Calculated properties

4H-SiC, Al_Si–P_C complex, lowest-energy configuration for each charge state by DFT (r2SCAN) (remark: not checked against measurements) -> relaxation volume (charge 0) 14.8 Å³, slope of the formation energy with tensile biaxial strain in the (001) plane (charge 0) -415 meV/%, slope of the formation energy with tensile strain under uniaxial stress along [100] (charge 0) -166 meV/%
AuAl (space group P21/m, monoclinic), N_i–V_Al complex, V_Al on 2e, nearest neighbor of the site Au at 2.61 Å, monoclinic β = 92° by DFT (r2SCAN) (remark: a host atom left its site as it relaxed; may depend on the cell's size; only metastable, as the same atoms are lower as a pair) -> relaxation volume (240-site supercell) 4.6 Å³, distance from the defect atom to the nearest Al atom 1.88 Å, distance from the N defect atom to the center of the vacant site 3.19 Å, Bader charge of the N defect atom -2.17 e
HfSi (space group Pnma, orthorhombic), O_i–V_Hf complex by DFT (r2SCAN) -> relaxation volume (192-site supercell) 2.8 Å³, distance from the defect atom to the nearest Si atom 1.74 Å, distance from the O defect atom to the center of the vacant site 1.79 Å, Bader charge of the O defect atom -1.52 e
IrSi (space group Pnma), Cl migration by the interstitial mechanism, at the highest saddle for diffusion along [010], Cl next to 3 Si and 2 Ir, host Si displaced off the lattice sites by DFT (r2SCAN) (remark: rough, from a coarse k-mesh) -> relaxation volume 20.6 Å³
ZrB2 (space group P6/mmm, hexagonal), one Cl atom captured by the B monovacancy, 3 B and 6 Zr around the chlorine atom by DFT (r2SCAN) (remark: rough, from a coarse k-mesh) -> relaxation volume 10.3 Å³
β-Ga2O3 (space group C2/m), Li on Ga's site next to Sn on Ga's site, in its lowest form at each charge by DD-r2SCAN (remark: not checked against measurements) -> relaxation volume (charge 0) 8.5 Å³
HfZrO4 (space group Pc, monoclinic), N_O–Y_Zr complex, chemically ordered alloy, most stable configuration at every charge state by DFT (r2SCAN) (remark: not checked against measurements) -> relaxation volume (charge 0) 10.0 Å³, slope of the formation energy with tensile biaxial strain in the (001) plane (charge 0) -136 meV/%, slope of the formation energy with tensile strain under uniaxial stress along [100] (charge 0) 42 meV/%
baddeleyite (ZrO2), Si_Zr–Ta_Zr complex, lowest-energy configuration for each charge state by hybrid DFT (HSE06) (remark: not checked against measurements) -> relaxation volume (charge +1, Fermi level at the valence band top) -5.4 Å³, relaxation volume (charge +1, Fermi level at the conduction band bottom) -5.9 Å³, slope of the formation energy with tensile biaxial strain in the (001) plane (charge +1, Fermi level at the valence band top) 161 meV/%, slope of the formation energy with tensile strain under uniaxial stress along [100] (charge +1, Fermi level at the valence band top) 27 meV/%
diamond-cubic Ge (space group Fd-3m), Mo on Ge's site, in its lowest form at each charge by DD-r2SCAN -> relaxation volume (charge 0) 5.1 Å³, slope of the formation energy with tensile biaxial strain in the (001) plane (charge 0) -31 meV/%, slope of the formation energy with tensile strain under uniaxial stress along [110] (charge 0) -15 meV/%
AlN, C_N–Zr_Al complex, lowest-energy configuration for each charge state by DFT (r2SCAN) (remark: not checked against measurements) -> relaxation volume (charge +1, Fermi level at the valence band top) 11.6 Å³, relaxation volume (charge +1, Fermi level at the conduction band bottom) 18.3 Å³, slope of the formation energy with tensile biaxial strain in the (001) plane (charge +1, Fermi level at the valence band top) -252 meV/%, slope of the formation energy with tensile strain under uniaxial stress along [100] (charge +1, Fermi level at the valence band top) -90 meV/%
zinc-blende GaP (space group F-43m), Sb on Ga's site, in its lowest form at each charge by DD-r2SCAN (remark: not checked against measurements) -> relaxation volume (charge 0) 18.1 Å³, slope of the formation energy with tensile biaxial strain in the (001) plane (charge 0) -118 meV/%, slope of the formation energy with tensile strain under uniaxial stress along [110] (charge 0) -58 meV/%
InP, point defect In_i, lowest-energy configuration for each charge state by hybrid DFT (HSE06) -> relaxation volume (charge +3, Fermi level at the valence band top) 33.8 Å³, relaxation volume (charge +3, Fermi level at the conduction band bottom) 76.4 Å³, slope of the formation energy with tensile biaxial strain in the (001) plane (charge +3, Fermi level at the valence band top) -136 meV/%, slope of the formation energy with tensile strain under uniaxial stress along [110] (charge +3, Fermi level at the valence band top) -67 meV/%
wurtzite GaN (space group P63mc), Sc on Ga's site next to a vacancy of Ga, in its lowest form at each charge by DFT (r2SCAN) (remark: not checked against measurements) -> relaxation volume (charge -2, Fermi level at the valence band top) 7.9 Å³, relaxation volume (charge -2, Fermi level at the conduction band bottom) -3.6 Å³, slope of the formation energy with tensile biaxial strain in the (001) plane (charge -2, Fermi level at the valence band top) -164 meV/%, slope of the formation energy with tensile strain under uniaxial stress along [100] (charge -2, Fermi level at the valence band top, minimum over orientations) -71 meV/%, slope of the formation energy with tensile strain under uniaxial stress along [100] (charge -2, Fermi level at the valence band top, maximum over orientations) -47 meV/%
Si, Au_Si–Mn_i complex, lowest-energy configuration for each charge state by DD-r2SCAN -> relaxation volume (charge 0) 11.2 Å³, slope of the formation energy with tensile biaxial strain in the (001) plane (charge 0, minimum over orientations) -97 meV/%, slope of the formation energy with tensile biaxial strain in the (001) plane (charge 0, maximum over orientations) -69 meV/%, slope of the formation energy with tensile strain under uniaxial stress along [110] (charge 0, minimum over orientations) -64 meV/%, slope of the formation energy with tensile strain under uniaxial stress along [110] (charge 0, maximum over orientations) 0 meV/%
NiSi (space group Pnma), interstitial I, another low site, I takes a site of Si and pushes that atom out, I next to 5 Ni and 4 Si, one Si atom moved from its own site to a site of Ni, host Ni displaced off the lattice sites, 0.26 Å from the nearest ideal Si site by DFT (r2SCAN) (remark: rough, from a coarse k-mesh) -> relaxation volume 33.2 Å³
HfSiO4 (space group I41/amd, tetragonal), point defect Mn_i, in the most stable geometry along its diffusion pathway by DFT (PBEsol) (remark: not checked against measurements) -> relaxation volume (charge +3, Fermi level at the valence band top) 10.9 Å³, relaxation volume (charge +3, Fermi level at the conduction band bottom) 21.9 Å³
sapphire (Al2O3), C_Al–V_Al complex, lowest-energy configuration for each charge state by DD-r2SCAN (remark: not checked against measurements) -> relaxation volume (charge -1, Fermi level at the valence band top) 5.2 Å³, relaxation volume (charge -1, Fermi level at the conduction band bottom) -2.9 Å³
VSi2 (space group P6222, hexagonal), migration of the N interstitial, highest saddle point for diffusion in the (001) plane, N coordinated by 3 Si and 2 V by DFT (r2SCAN) (remark: rough, from a coarse k-mesh) -> relaxation volume 10.4 Å³
ZnSe, In_Zn–V_Se complex, lowest-energy configuration for each charge state by DD-r2SCAN (remark: not checked against measurements) -> relaxation volume (charge -1, Fermi level at the valence band top) -15.3 Å³, relaxation volume (charge -1, Fermi level at the conduction band bottom) -26.5 Å³, slope of the formation energy with tensile biaxial strain in the (001) plane (charge -1, Fermi level at the valence band top, minimum over orientations) -1 meV/%, slope of the formation energy with tensile biaxial strain in the (001) plane (charge -1, Fermi level at the valence band top, maximum over orientations) 160 meV/%, slope of the formation energy with tensile strain under uniaxial stress along [110] (charge -1, Fermi level at the valence band top, minimum over orientations) -10 meV/%, slope of the formation energy with tensile strain under uniaxial stress along [110] (charge -1, Fermi level at the valence band top, maximum over orientations) 86 meV/%
GaAs, Sc_Ga–V_Ga complex, in the most stable geometry along its diffusion pathway by DFT (PBEsol) (remark: a rival form or path lies close; the same calculation in r2SCAN missed its lab check) -> relaxation volume (charge -3, Fermi level at the valence band top) -9.5 Å³, relaxation volume (charge -3, Fermi level at the conduction band bottom) -60.9 Å³
cubic diamond (C), B_C–C_i complex, lowest-energy configuration for each charge state by DFT (r2SCAN) (remark: the spin is unsure) -> relaxation volume (charge -1, Fermi level at the valence band top) 12.7 Å³, relaxation volume (charge -1, Fermi level at the conduction band bottom) 11.9 Å³, slope of the formation energy with tensile biaxial strain in the (001) plane (charge -1, Fermi level at the valence band top, minimum over orientations) -819 meV/%, slope of the formation energy with tensile biaxial strain in the (001) plane (charge -1, Fermi level at the valence band top, maximum over orientations) -276 meV/%, slope of the formation energy with tensile strain under uniaxial stress along [110] (charge -1, Fermi level at the valence band top, minimum over orientations) -417 meV/%, slope of the formation energy with tensile strain under uniaxial stress along [110] (charge -1, Fermi level at the valence band top, maximum over orientations) -133 meV/%
m-HfO2, In_Hf–Ta_Hf complex, lowest-energy configuration for each charge state by hybrid DFT (HSE06) (remark: not checked against measurements) -> relaxation volume (charge +1, Fermi level at the valence band top) 0.1 Å³, relaxation volume (charge +1, Fermi level at the conduction band bottom) 0.2 Å³
α-quartz SiO2 (space group P3221), S on O's site next to interstitial F, in its lowest form at each charge by DFT (r2SCAN) (remark: not checked against measurements) -> relaxation volume (charge -1, Fermi level at the valence band top) 41.3 Å³, relaxation volume (charge -1, Fermi level at the conduction band bottom) 26.4 Å³, slope of the formation energy with tensile biaxial strain in the (001) plane (charge -1, Fermi level at the valence band top) -180 meV/%, slope of the formation energy with tensile strain under uniaxial stress along [100] (charge -1, Fermi level at the valence band top, minimum over orientations) -101 meV/%, slope of the formation energy with tensile strain under uniaxial stress along [100] (charge -1, Fermi level at the valence band top, maximum over orientations) -39 meV/%
ZnO, point defect Ag_Zn, lowest-energy configuration for each charge state by DD-r2SCAN (remark: not checked against measurements) -> relaxation volume (charge +1, Fermi level at the valence band top) 7.9 Å³, relaxation volume (charge +1, Fermi level at the conduction band bottom) 10.4 Å³, slope of the formation energy with tensile biaxial strain in the (001) plane (charge +1, Fermi level at the valence band top) -136 meV/%, slope of the formation energy with tensile strain under uniaxial stress along [100] (charge +1, Fermi level at the valence band top, minimum over orientations) -74 meV/%, slope of the formation energy with tensile strain under uniaxial stress along [100] (charge +1, Fermi level at the valence band top, maximum over orientations) -19 meV/%
NbAl3 (space group I4/mmm), P migration by the interstitial mechanism, at the highest saddle for diffusion within the (001) plane, P next to 5 Al and 2 Nb, host Al displaced off the lattice sites by DFT (r2SCAN) (remark: rough, from a coarse k-mesh) -> relaxation volume 22.2 Å³
bixbyite In2O3 (space group Ia-3), N on O's site next to W on In's site, in its lowest form at each charge by hybrid DFT (HSE06) (remark: not checked against measurements) -> relaxation volume (charge +2, Fermi level at the valence band top) -1.5 Å³, relaxation volume (charge +2, Fermi level at the conduction band bottom) 10.4 Å³, slope of the formation energy with tensile biaxial strain in the (001) plane (charge +2, Fermi level at the valence band top, minimum over orientations) 3 meV/%, slope of the formation energy with tensile biaxial strain in the (001) plane (charge +2, Fermi level at the valence band top, maximum over orientations) 26 meV/%, slope of the formation energy with tensile strain under uniaxial stress along [110] (charge +2, Fermi level at the valence band top, minimum over orientations) -17 meV/%, slope of the formation energy with tensile strain under uniaxial stress along [110] (charge +2, Fermi level at the valence band top, maximum over orientations) 19 meV/%
zircon (ZrSiO4), P_Si–H_i complex, lowest-energy configuration for each charge state by DFT (r2SCAN) (remark: not checked against measurements) -> relaxation volume (charge 0) 0.2 Å³, slope of the formation energy with tensile biaxial strain in the (001) plane (charge 0) 11 meV/%, slope of the formation energy with tensile strain under uniaxial stress along [100] (charge 0, minimum over orientations) -3 meV/%, slope of the formation energy with tensile strain under uniaxial stress along [100] (charge 0, maximum over orientations) 13 meV/%
CuAl (space group C2/m), added Al atom, having taken the site of one Cu, which it pushed off, cell with β = 125° by DFT (r2SCAN) -> relaxation volume (240-site supercell) 15.1 Å³, distance from the defect atom to the nearest Cu atom 2.49 Å
AlAs, V_Al–H_i complex, lowest-energy configuration for each charge state by hybrid DFT (HSE06) (remark: not checked against measurements) -> relaxation volume (charge -2, Fermi level at the valence band top) -4.8 Å³, relaxation volume (charge -2, Fermi level at the conduction band bottom) 1.8 Å³, slope of the formation energy with tensile biaxial strain in the (001) plane (charge -2, Fermi level at the valence band top) 24 meV/%, slope of the formation energy with tensile strain under uniaxial stress along [110] (charge -2, Fermi level at the valence band top, minimum over orientations) 4 meV/%, slope of the formation energy with tensile strain under uniaxial stress along [110] (charge -2, Fermi level at the valence band top, maximum over orientations) 19 meV/%
C-type Y2O3, F_O–Zr_Y complex, lowest-energy configuration for each charge state by DFT (r2SCAN) (remark: not checked against measurements) -> relaxation volume (charge 0) 0.6 Å³, slope of the formation energy with tensile biaxial strain in the (001) plane (charge 0, minimum over orientations) -29 meV/%, slope of the formation energy with tensile biaxial strain in the (001) plane (charge 0, maximum over orientations) 12 meV/%, slope of the formation energy with tensile strain under uniaxial stress along [110] (charge 0, minimum over orientations) -30 meV/%, slope of the formation energy with tensile strain under uniaxial stress along [110] (charge 0, maximum over orientations) 39 meV/%
BN (space group F-43m), Be on B's site next to interstitial H, in its lowest form at each charge by DD-r2SCAN (remark: not checked against measurements) -> relaxation volume (charge 0) 5.1 Å³, slope of the formation energy with tensile biaxial strain in the (001) plane (charge 0, minimum over orientations) -227 meV/%, slope of the formation energy with tensile biaxial strain in the (001) plane (charge 0, maximum over orientations) -161 meV/%, slope of the formation energy with tensile strain under uniaxial stress along [110] (charge 0, minimum over orientations) -142 meV/%, slope of the formation energy with tensile strain under uniaxial stress along [110] (charge 0, maximum over orientations) -64 meV/%
hexagonal La2O3 (space group P-3m1, trigonal), Y_La–Zr_La complex, lowest-energy configuration for each charge state by hybrid DFT (HSE06) (remark: not checked against measurements) -> relaxation volume (charge -1, Fermi level at the valence band top) -5.0 Å³, relaxation volume (charge -1, Fermi level at the conduction band bottom) -5.8 Å³, slope of the formation energy with tensile biaxial strain in the (001) plane (charge -1, Fermi level at the valence band top) 113 meV/%, slope of the formation energy with tensile strain under uniaxial stress along [100] (charge -1, Fermi level at the valence band top, minimum over orientations) -49 meV/%, slope of the formation energy with tensile strain under uniaxial stress along [100] (charge -1, Fermi level at the valence band top, maximum over orientations) 53 meV/%